Simulation summary

monoclinic O<sub>6</sub>Se<sub>2</sub>Sn (P2<sub>1</sub>/c, monoclinic), free holes | r2SCAN + spin-orbit coupling | Seebeck coefficient α for a doping density of 1e+18/cm³ at 300 K: 661 μV/K | Seebeck coefficient α for a doping density of 1e+19/cm³ at 300 K: 463 μV/K | Seebeck coefficient α for a doping density of 1e+20/cm³ at 300 K: 266 μV/K | Seebeck coefficient α for a doping density of 1e+21/cm³ at 300 K: 91 μV/K